Computed values

Calculations on FeMnSb (space group #216) with r2SCAN yield an unscreened intraband plasma energy of 4.09 eV, a lowest plasmon excitation energy of 15.59 eV, an opaque-surface solar absorptance α_sol of 54 %, a T_vis of a 10 nm film of 34 % and an avg. Im ε_inter for λ from 800 to 2500 nm of 13.
Calculations on PtYSi3 (space group #107) with r2SCAN yield an unscreened intraband plasma energy of 5.03 eV, a minimum Drude plasma frequency over polarization directions of 3.63 eV, a lowest plasmon excitation energy of 17.37 eV, an opaque-surface solar absorptance α_sol of 42 %, a T_vis of a 10 nm film of 19 % and a spectral width of the hyperbolic regime of 0.00 eV.